Simulation summary

Within r2SCAN+rVV10, Li2SiF6 (P321) is found to have a lowest optical vibration at Γ of 97 cm⁻¹ and a highest vibration at Γ, with the longitudinal shift of 852 cm⁻¹.
Ca2SbI (R-3m) was studied in r2SCAN+rVV10, where its lowest optical vibration at Γ equals 54 cm⁻¹ and its highest vibration at Γ, with the longitudinal shift equals 226 cm⁻¹.
Within r2SCAN+rVV10, Sr2BiI (R-3m) is found to have a lowest optical vibration at Γ of 52 cm⁻¹ and a highest vibration at Γ, with the longitudinal shift of 146 cm⁻¹.
Within r2SCAN+rVV10, NiK2F6 (Fm-3m) is found to have a lowest optical vibration at Γ of 98 cm⁻¹ and a highest vibration at Γ, with the longitudinal shift of 691 cm⁻¹.